First-principles data

NaBaSeF (P4/nmm)
functional: GW (G₀W₀@HSE06)
calculated band gap: 4.95 eV

BeCdGe2P4 (I-4, no. 82)
functional: r²SCAN
energy of formation: -0.21 eV/atom

TaF4 (I4/mmm)
functional: HSE06+D3(BJ)
remark: without LO-TO splitting
top optical phonon: 671 cm-1

Al2GaP2Sb (I-4m2, no. 119), at 1 GPa
functional: GGA-PBEsol
volume: 22.7 Å³/atom